Calculated properties

* BaCd₂AuZn intermetallic (I4mm, No. 107): r2SCAN meta-GGA DOS within ~0.2 eV of EF 0.599 states/eV per atom, free-carrier plasma energy averaged over all directions 5.108 eV, free-carrier plasma energy in the ab plane 5.219 eV, intraband plasma frequency ωp (E ∥ c) 4.877 eV, bulk resistivity × MFP, directional mean 12.98 10⁻¹⁶ Ω m², resistivity–mean free path product in the basal plane 11.81 10⁻¹⁶ Ω m²
* In₃Al₃P₅As (P3m1, No. 156): DFT (PBEsol) transverse wave speed cT in a polycrystalline solid 3.029 km s⁻¹, Debye temperature from elastic wave velocities 352.6 K
* rutile-type iridium(IV) oxide: optB88-vdW DOS within ~0.2 eV of EF 0.515 states/eV per atom
* barium strontium calcium silicide BaSrCa₂Si₂ (Pmn2₁, No. 31): SevenNet-l3i5+D3(BJ) (machine-learned potential) frequency of the lowest Γ-point optical mode (negative values denote imaginary frequencies) 50.97 cm-1
* yttrium silver zirconium telluride Y₃Ag₃ZrTe₈ (R3̄m, No. 166): r2SCAN meta-GGA theoretical energy gap 0.66 eV
* AuIn₂ intermetallic (P4/nmm, No. 129): HSE06 hybrid DFT DOS within ~0.2 eV of EF 0.321 states/eV per atom
* CaSn₂ intermetallic (P3̄m1, No. 164), [112̄0] axis strained uniaxially by +3%: HSE06 hybrid DFT E(ε) − E(0) 3.282 meV per atom, uniaxial stress (+ tensile, − compressive) 1.145 GPa
* TiGeO4 (I41/a): r2SCAN meta-GGA ρ 5.394 g cm⁻³, average nearest-neighbor distance ⟨dNN⟩ 1.806 Å, unit cell dimension a 4.692 Å, lattice parameter c 10.32 Å, average distance from Ti to its 8 nearest neighbors 2.108 Å
* hafnium niobium carbide Hf₂NbC₃ (P3̄m1, No. 164), [0001] axis strained uniaxially by +0.8%: r2SCAN meta-GGA average volume per atom 12.1 Å^3/atom
* MgCd4Se5 (I-4m2): MS2 effective mass of electrons 0.12 mₑ
* InGaPAs (Pmm2): DD-RSH-CAM theoretical energy gap 1.06 eV
* Ir₃Au intermetallic (R3̄m, No. 166): HSE06 hybrid DFT DOS within ~0.2 eV of EF 0.696 states/eV per atom, average Fermi velocity 6.614 10⁵ m/s
* BaAgZnAl₂ intermetallic (Imm2, No. 44): PET-MAD-S 1.6 (machine-learned potential) average volume per atom 23.2 Å^3/atom
* TaRh₂Ga intermetallic (P4/mmm, No. 123), cell parameters taken from VRh₂Ga: r2SCAN meta-GGA resistivity–mean free path product in the basal plane 8.224 10⁻¹⁶ Ω m², ρ0λ along c 9.689 10⁻¹⁶ Ω m²
* CsTaO3 (Cmmm): B3LYP theoretical smallest direct gap 4.052 eV
* silicon(IV) fluoride (I4̄3m, No. 217), pressurized to 6 GPa: HSE06+D3 theoretical energy gap 10.42 eV
* Ba₂HfS₂Te₂ (I4/mmm, No. 139): SevenNet-l3i5 (machine-learned potential) formation energy per atom -1.76 eV per atom
* hafnium tin telluride HfSnTe₄ (I4̄, No. 82): DFT-LDA (remark: doubtful: it includes the strain energy of another functional's geometry) formation energy per atom -0.13 eV per atom
* TaV3Si2C2 (P3m1): DFT (PBEsol) frequency of the lowest Γ-point optical mode (negative values denote imaginary frequencies) 111.7 cm-1, e-ph resistivity at room temperature (I ∥ ab) 25.18 μΩ cm, phonon-limited resistivity along the c axis at room temperature 37.46 μΩ cm, electron-phonon mass enhancement parameter λ 0.429, electron MFP at room temperature 5.696 nm
* zirconium vanadium arsenide ZrVAs₂ (P6₃mc, No. 186): r2SCAN+D3(BJ) (remark: not the ground state) DOS within ~0.2 eV of EF 0.639 states/eV per atom, spin polarization ratio near the Fermi energy 34.40 %, maximum site-projected spin moment 2.109 μB
* AgNCO (P2₁/m, No. 11), +2% (001) biaxial strain: DFT-LDA E(ε) − E(0) 0.745 meV per atom, mean in-plane stress (negative in compression) 0.613 GPa
* Cd₂Zn₂S₃Te (R3m, No. 160): DFT (PBEsol) formation energy per atom -0.57 eV per atom
* PdSn (P63/mmc): DFT (PBEsol) DOS within ~0.2 eV of EF 0.467 states/eV per atom, average Fermi velocity 8.101 10⁵ m/s
* Ta3IrNi2 (P4/mmm): r2SCAN meta-GGA DOS within ~0.4 eV of EF 0.882 states/eV per atom, highest zone-center phonon frequency of the computed cell 214.3 cm-1